First-principles data

lithium ruthenium chloride (LiRuCl₆) (space group R3̄)
functional: DFT-HSE06
remark: not the ground state; doubtful
mean electron mass: 1.18 electron masses

InGaS3 (space group Cmc21), +1.5% biaxial strain in the (010) plane, other dimensions held
functional: PET-OMat-S+D3(BJ) (machine-learned potential)
remark: without LO-TO splitting
top optical phonon: 365 cm⁻¹

lanthanum platinum silver silicide (LaPt₂AgSi₂) (space group P3̄m1)
functional: MACE-MPA-0 (machine-learned potential)
volume: 19 Å³ per atom

Se4 Si1 Tl2 Zn1 (space group I4̄2m)
functional: SOGGA11
remark: doubtful: it relaxed to a cell whose proportions differ from the given one's by over 8%
volume: 37 Å³ per atom

Rb2SeSO5 (space group P1)
functional: GW (G0W0@HSE06)
calculated smallest direct gap: 7.422 eV

RuCuAl intermetallic (space group P4/nmm)
functional: DFT-PBEsol
lowest optical phonon at the zone centre (negative if imaginary): 126.1 cm⁻¹

tin platinum germanide (SnPtGe) (space group F4̄3m)
functional: PET-OMat-S (machine-learned potential)
elastic constant C11: 111.2 GPa
elastic constant C12: 91.14 GPa
elastic constant C44: -3.18 GPa

Ag1 Cd1 O3 S1 V1 (space group P1)
functional: DFT-HSE06
energy of formation: -1.4 eV per atom

Li2 S2 Sc1 Se2 Tl1 (space group P1), -1.5% uniaxial strain parallel to [010]
functional: DFT-HSE06
calculated smallest direct gap: 2.854 eV
energy relative to the unstrained cell: 0.354 meV/atom
uniaxial stress, positive in tension: -0.292 GPa

Al1 Ge1 S2 (space group R3̄m)
functional: DFT-r2SCAN
volume: 20 Å³ per atom

B1 indium(III) nitride
functional: DFT-r2SCAN
bulk modulus: 186 GPa
experiment: bulk modulus = 170 GPa (rocksalt)

CaLu₂Ru intermetallic (space group P4/mmm), lattice fixed to that of CaY₂Ru
functional: DFT-r2SCAN
remark: doubtful
mean Fermi velocity: 3.252 10⁵ m/s

Zn2Ge2P3Sb (space group C2), -3.6% uniaxial strain along [010], other dimensions held
functional: DFT-PBEsol
energy relative to the unstrained cell: 10.14 meV/atom
uniaxial stress, positive in tension: -4.253 GPa

YCu₃Ga₂ intermetallic (space group Cmmm)
functional: DFT-r2SCAN
energy of formation: -0.4 eV per atom

cesium mercury lead sulfide (Cs₂Hg₃Pb₂S₈) (space group P1̄)
functional: DFT-PBEsol
remark: without LO-TO splitting
top optical phonon: 336 cm⁻¹

C1 N1 (space group Pnnm)
functional: HISS
lowest optical phonon at the zone centre (negative if imaginary): 305.8 cm⁻¹

Ga2 In2 S1 Se3 (space group Pm), -3% isotropic strain within the (001) plane
functional: HSE06+D3(BJ)
remark: without LO-TO splitting
top optical phonon: 332 cm⁻¹

indium gallium telluride (InGaTe₅) (space group I4̄)
functional: MS2
calculated band gap: 1.2 eV

magnesium lanthanum nickel silicide (MgLaNiSi₂) (space group I4̄m2)
functional: DFT-r2SCAN
resistivity from phonons at 300 K (in the basal plane): 16.89 μΩ cm
resistivity from phonons at 300 K (along c): 24.02 μΩ cm
electron-phonon coupling constant λ: 0.223
electrons' mean free path at 300 K: 11.81 nm

Hf1 O8 Si2 Sn1 (space group Cmm2), lattice fixed to that of SnGeSi₂O₈
functional: DFT-HSE06
calculated band gap: 5.3 eV

NbCuNi₆ intermetallic (space group Cmmm)
functional: DFT-r2SCAN
lattice constant a: 5.099 Å
lattice constant b: 7.003 Å
lattice constant c: 5.103 Å
density: 9.269 g/cm³
mean distance to the nearest neighbour: 2.490 Å
shortest distance from Cu to its first shell of neighbours: 2.492 Å

Sc₃MgAg₂ intermetallic (space group P4/mmm)
functional: HISS
calculated band gap: 0.0 eV

strontium yttrium silicide (SrYSi₂) (space group Amm2)
functional: DFT-PBEsol
bulk modulus: 65 GPa

Rb2CuAgZn2Se4 (space group C2/m), -2.4% uniaxial strain along [100], other dimensions held
functional: SCAN+rVV10
calculated band gap: 2.0 eV

Sr2AlNbO6 (space group I4/m)
functional: BEEF-vdW
remark: doubtful
mean electron mass: 1.01 electron masses

Al2 As1 B2 P3 (space group Pm)
functional: PET-OMat-S (machine-learned potential)
shear modulus (Hill average): 63.86 GPa
Young's modulus (Hill average): 159.0 GPa
highest zone-centre vibration of the computed cell: 683.8 cm⁻¹
energy of mixing from AlBP2 and AlBAs2 in the Pmn21 structure: -17.48 meV/atom
Poisson's ratio (Hill average): 0.245
Vickers hardness (empirical estimate): 9.643 GPa

copper cadmium scandium sulfide (CuCdScS₃) (space group Cm), lattice fixed to that of CuCdGaS₃
functional: SevenNet-l3i5 (machine-learned potential)
remark: without LO-TO splitting
top optical phonon: 359 cm⁻¹

Ta₄AlW₅ intermetallic (space group P4/mmm), -0.5% isotropic strain within the (001) plane
functional: EAM (force field)
lowest optical phonon at the zone centre (negative if imaginary): 48.01 cm⁻¹

BC8 silicon, -1% isotropic strain within the (001) plane
functional: spline MEAM (force field)
energy relative to the unstrained cell: 3.086 meV/atom
mean in-plane stress, positive in tension: -2.654 GPa

NbCu₂ intermetallic (space group I4/mmm)
functional: HSEsol
volume: 14 Å³ per atom

Mg2Pd3Sn (space group P-3m1)
functional: r2SCAN+SOC
density of states within about 0.2 eV of the Fermi level: 0.332 states/eV per atom

Ge5 O12 Si1 (space group P1)
functional: DFT-PBEsol
highest zone-centre vibration of the computed cell: 1017 cm⁻¹
energy of mixing from SiO2 and GeO2 in the C2/c structure: 5.978 meV/atom